Calculated properties

r2SCAN+rVV10 predicts that SnPdSe4 (#12) has a V_zz(Sn) of -3.11 ×10²¹ V/m² and a Sn-site field-gradient asymmetry parameter of 0.51.
DFT-r2SCAN gives Y2Cr4Ga3C3 (C2/c) a V_zz(Y) of -2.57 ×10²¹ V/m² and an Y-site field-gradient asymmetry parameter of 0.99.
r2SCAN+rVV10 predicts that C8H13CuN5O7 (#2) has a V_zz(Cu) of -14.8 ×10²¹ V/m², a Cu-site field-gradient asymmetry parameter of 0.12, a size of the Cu NMR quadrupolar coupling C_Q of 78.7 MHz and a highest Cu NQR frequency of 39.5 MHz.
DFT-r2SCAN predicts that ZnPtRhV (#99) has a V_zz(V) of 0.70 ×10²¹ V/m², a V-site field-gradient asymmetry parameter of 0.00, a size of the V NMR quadrupolar coupling C_Q of 0.881 MHz, a highest V NQR frequency of 0.189 MHz, a V_zz(Rh) of 5.32 ×10²¹ V/m² and a Rh-site field-gradient asymmetry parameter of 0.00.
DFT-r2SCAN gives In3ScY12 (#123) a V_zz(Sc) of -1.70 ×10²¹ V/m², a Sc-site field-gradient asymmetry parameter of 0.00, a size of the Sc NMR quadrupolar coupling C_Q of 9.03 MHz and a highest Sc NQR frequency of 1.93 MHz.
DFT-r2SCAN gives K2CuCO7P (#2) a V_zz(Cu) of -17.1 ×10²¹ V/m², a Cu-site field-gradient asymmetry parameter of 0.04, a size of the Cu NMR quadrupolar coupling C_Q of 90.9 MHz, a highest Cu NQR frequency of 45.5 MHz, a V_zz(C) of 2.75 ×10²¹ V/m² and a C-site field-gradient asymmetry parameter of 0.59.
DFT-r2SCAN gives Ru2CoZr3 (#123) a V_zz(Co) of 0.53 ×10²¹ V/m², a Co-site field-gradient asymmetry parameter of 0.00, a size of the Co NMR quadrupolar coupling C_Q of 5.39 MHz, a highest Co NQR frequency of 1.16 MHz, a V_zz(Ru) of 0.29 ×10²¹ V/m² and a Ru-site field-gradient asymmetry parameter of 0.00.
DFT-r2SCAN gives Sn3InSr4 (#25) a V_zz(In) of 4.82 ×10²¹ V/m², an In-site field-gradient asymmetry parameter of 0.29, a size of the In NMR quadrupolar coupling C_Q of 89.9 MHz and a highest In NQR frequency of 14.9 MHz.